Simulation summary

When Al₅Cu₂Li₃S₁₀ (Pna2₁) is calculated with r2SCAN meta-GGA, the electronic permittivity by r2SCAN is 4.71. When Tm₂C₃N₆ (R3̄c) is calculated with r2SCAN meta-GGA, the electronic permittivity by r2SCAN is 3.50. We ran r2SCAN meta-GGA on TaScYb₂O₆ (R3) and found that its electronic permittivity by r2SCAN is 10.50. When Lu₄Na₂Si₈PN₁₇ (P1) is calculated with r2SCAN meta-GGA, the electronic permittivity by r2SCAN is 4.40. When Tl4TiO4 (P42/n) is calculated with r2SCAN meta-GGA, the electronic permittivity by r2SCAN is 5.82. When GaZnSbTe (Pmm2) is calculated with r2SCAN meta-GGA, the electronic permittivity by r2SCAN is 10.90. We ran r2SCAN meta-GGA on W₂InAgO₈ (P2/c) and found that its electronic permittivity by r2SCAN is 4.73. When ZnB₂O₄ (R3̄) is calculated with r2SCAN meta-GGA, the electronic permittivity by r2SCAN is 3.11. When Nb₃KO₈ (P2₁/m) is calculated with r2SCAN meta-GGA, the electronic permittivity by r2SCAN is 3.84. When GeSeS (P21/c) is calculated with r2SCAN meta-GGA, the electronic permittivity by r2SCAN is 5.59. We ran r2SCAN meta-GGA on AlGaMg₂BaN₄ (P2/m) and found that its electronic permittivity by r2SCAN is 5.45. When alpha-Bi₂O₅Se (Aem2) is calculated with r2SCAN meta-GGA, the electronic permittivity by r2SCAN is 4.78. We ran r2SCAN meta-GGA on CdIn2GeN4 (I-42m) and found that its electronic permittivity by r2SCAN is 7.73. We ran r2SCAN meta-GGA on CuBS2 (I-42d) and found that its electronic permittivity by r2SCAN is 7.78. When Cu₂BaTe₂ (I4/mmm) is calculated with r2SCAN meta-GGA, the electronic permittivity by r2SCAN is 11.42. When YSiTe₃ (P1̄) is calculated with r2SCAN meta-GGA, the electronic permittivity by r2SCAN is 7.40. We ran r2SCAN meta-GGA on NbZrBaRbO₆ (P4/nmm) and found that its electronic permittivity by r2SCAN is 4.85. When zinkosite (ZnSO₄) is calculated with r2SCAN meta-GGA, the electronic permittivity by r2SCAN is 2.86. We ran r2SCAN meta-GGA on CdHg₂S₃ (Cmc2₁) and found that its electronic permittivity by r2SCAN is 7.96. We ran r2SCAN meta-GGA on BiLuO₄ (P4/nbm) and found that its electronic permittivity by r2SCAN is 5.75. When SnCd₂SiAs₄ (I4̄) is calculated with r2SCAN meta-GGA, the electronic permittivity by r2SCAN is 12.58. When yellow-phase SnRbI₃ is calculated with r2SCAN meta-GGA, the electronic permittivity by r2SCAN is 6.13. We ran r2SCAN meta-GGA on NaAcOTe (P4/nmm) and found that its electronic permittivity by r2SCAN is 5.14. When ZnUO4 (Pbcn) is calculated with r2SCAN meta-GGA, the electronic permittivity by r2SCAN is 5.58. We ran r2SCAN meta-GGA on monoclinic GaTe (C2/m) and found that its electronic permittivity by r2SCAN is 8.66. In the lab, it shows an electronic permittivity of 6.2. When WSi₂N₄ (R3m) is calculated with r2SCAN meta-GGA, the electronic permittivity by r2SCAN is 6.50. When LuLaSi₂Se₆ (R3) is calculated with r2SCAN meta-GGA, the electronic permittivity by r2SCAN is 5.72. We ran r2SCAN meta-GGA on MgCaBaH₆ (R3) and found that its electronic permittivity by r2SCAN is 3.46. We ran r2SCAN meta-GGA on Ba₂P₇Br (P2₁/m) and found that its electronic permittivity by r2SCAN is 6.03. We ran r2SCAN meta-GGA on Zr₈O₁₅H₂ (Pmm2) and found that its electronic permittivity by r2SCAN is 5.48. We ran r2SCAN meta-GGA on MoBeO₄ (Pm3̄n) and found that its electronic permittivity by r2SCAN is 2.21. We ran r2SCAN meta-GGA on Mg₂CaTe₃ (P6₃/mmc) and found that its electronic permittivity by r2SCAN is 6.95.